formula  space group  case  functional  remark  isotropic hyperfine parameter a(⁶⁹Ga) [MHz]  ⁶⁹Ga anisotropic hyperfine parameter b (A∥ = a + 2b) [MHz]
wurtzite GaN  P63mc  vacancy of Ga next to a vacancy of N, charge +3, spin 3/2, about Cs symmetry, nucleus: Ga with 4 N at 1.93 to 1.94 Å, 1.94 Å from the atom with the most spin, mean of 2 alike, the higher in isotropic coupling's size of 2 such  r2SCAN on HSE06 geometries  a state with opposed spins is lower; the ground state is unsure; the isotropic part lacks core polarization; in a test radical the isotropic part was over 25% off the all-electron value  -37.0  -0.34
InGaZnO4  P2/m  N on O's site next to a vacancy of Zn, Ga and Zn ordered in rows, charge -2, spin 1/2, on the O site with 2 Ga and 2 Zn at a mean 2.03 Å, about Cs symmetry, nucleus: Ga with 4 O at 1.89 to 2.05 Å and 1 N at 1.90 Å, 1.9 Å from the atom with the most spin, mean of 2 alike  r2SCAN on HSE06 geometries  the isotropic part lacks core polarization; in a test radical the isotropic part was over 25% off the all-electron value  -142  2.04
β-Ga₂O₃  -  Mg dopant on a Ga site next to a H interstitial (Mg_Ga–Hᵢ), charge +1, spin 1/2, on the Ga site with 6 O at a mean 2.00 Å, about C1 symmetry, nucleus: Ga with 4 O at 1.80 to 1.92 Å, 1.92 Å from the atom with the most spin  r2SCAN on HSE06 geometries  the isotropic part lacks core polarization; in a test radical the isotropic part was over 25% off the all-electron value  -76.9  1.99
ZB GaAs  -  Ga vacancy (VGa), charge -2, spin 1/2, about C3v symmetry, nucleus: Ga with 4 As at 2.45 to 2.46 Å, 4.73 Å from the atom with the most spin, mean of 3 alike  PBEsol on HSE06 geometries  sensitive to the k-mesh; the isotropic part lacks core polarization  -8.58  -0.26